DFT results

DFT-PBEsol predicts that hexagonal HfZrW₂N₄ (P6̄m2, no. 187) (m/n superlattice, m = 2, n = 2) has a formation energy from the elements of -1.10 eV/atom.
PET-OMAD-S (machine-learned potential) gives monoclinic Ga₄P₂SbAs (Cm, no. 8) (m/n superlattice, m = 1, n = 1) a formation energy from the elements of -0.26 eV/atom.
SevenNet-l3i5 (machine-learned potential) predicts that In3NAs2 (Imm2) has a formation energy from the elements of -0.02 eV/atom.
MS2 predicts that cubic perovskite CsPbBr₃ (remark: doubtful: it includes the strain energy of another functional's geometry) has a formation energy from the elements of -1.41 eV/atom.
DFT (r2SCAN) predicts that Pb2CSn (P3m1) has a formation energy from the elements of 0.76 eV/atom.
DFT-PBEsol gives orthorhombic TiAlW₄ (Cmme, no. 67) (m/n superlattice, m = 2, n = 2) a formation energy from the elements of -0.01 eV/atom.
SevenNet-l3i5 (machine-learned potential) predicts that orthorhombic HfZrN (Cmmm, no. 65) (m/n superlattice, m = 1, n = 1) has a formation energy from the elements of -1.27 eV/atom.
PW91 predicts that rhombohedral NbMo₃ (R3̄m, no. 166) (remark: doubtful: it includes the strain energy of another functional's geometry) has a formation energy from the elements of -0.08 eV/atom.